First-principles data

Formula; Symmetry; Method; Volume [Å³ per atom]
orthorhombic Cs₃Cu₂Cl₇; Ccce; r²SCAN+rVV10; 28.3
monoclinic AuAlBr₅; C2/c; r²SCAN+rVV10; 31.1
BaIn4Sn2; Cmmm; r²SCAN; 30.6
Ti2VPt; P42/mmc; r²SCAN; 15.1
rhombohedral BiAuO₂; R3̄m; r²SCAN; 18.4
tetragonal TaNiIrGa; I4̄m2; r²SCAN; 14.2
monoclinic Cs₄NpCl₇; C2/m; r²SCAN+rVV10; 38.1
monoclinic LiVP₂Se₆; C2; r²SCAN+rVV10; 22.8
CaAu10Al2; Fmmm; r²SCAN; 18.8
orthorhombic Ra₂YCu₂CoO₇; Pmmm; r²SCAN+U; 14.0
InGaSn2S5; Cmc21; r²SCAN+rVV10; 22.8
monoclinic Fr₂CrH₄F₁₀; P2₁/c; r²SCAN+U; 15.3
tetragonal Hf₂GeSb₃; P4̄m2; r²SCAN; 22.3
monoclinic Rb₃TaCl₂F₆; C2/m; r²SCAN; 25.6
tetragonal Zr₃Ga; I4/mmm; r²SCAN; 20.8
hexagonal Ti₂NiAs₂; P6₃/mmc; r²SCAN; 15.3